rhombohedral Ca2Ir3Rh [R-3m]; OFR2; E_f -0.5 eV/atom
monoclinic Ba2CuAgNi2F12 [C2]; LDA (remark: doubtful: it includes the strain energy of another functional's geometry); E_f -2.4 eV/atom